Computed values

(O₂)Bi₂F₆ (space group Cmce) was studied in r2SCAN+rVV10 shifted to the HSE06 gap, where its long-wavelength refractive index equals 1.69, its high-frequency dielectric constant equals 2.87, its RI at 589 nm equals 1.72, its Δn(λ → ∞) equals 0.099, its birefringence at 589 nm equals 0.106 and its Abbe number (νd) equals 33.
TlPbCeBr₆ (space group P-31c) was studied in r2SCAN+U, where its avg. Bader vol. (Tl) equals 34.9 Å^3, its avg. Bader vol. (Pb) equals 25.6 Å^3, its avg. Bader vol. (Ce) equals 21.2 Å^3 and its avg. Bader vol. (Br) equals 43.9 Å^3.
Tb(HSeO3)(SeO3)·2H2O (space group P212121) was studied in r2SCAN+rVV10, where its CB effective mass mn* within the layers equals 5.3 m_0, its electron density-of-states effective mass equals 7.5 m_0, its conduction band effective density of states Nc at 300 K equals 5.2e+20 cm⁻³, its energy of the next conduction band above the lowest one equals 0.00 eV, its mh equals 6.5 m_0 and its hole eff. mass (in-plane) equals 4.5 m_0.
Within r2SCAN, Pd₂AgCd₃ (space group P4/mmm) is found to have a principal EFG component Vzz at the Pd site of 3.74 ×10²¹ V/m², a Pd quadrupolar asymmetry parameter ηQ of 0.00, a magnitude of CQ(Pd) of 59.7 MHz, a frequency of the uppermost Pd NQR line of 17.9 MHz, a principal EFG component Vzz at the Ag site of 2.36 ×10²¹ V/m² and an Ag quadrupolar asymmetry parameter ηQ of 0.00.